We ran phonons alone in PBEsol, at 300 K on Rh2Sb in Fm-3m and found that its mean free path of electrons at 300 K is 22.1 nm.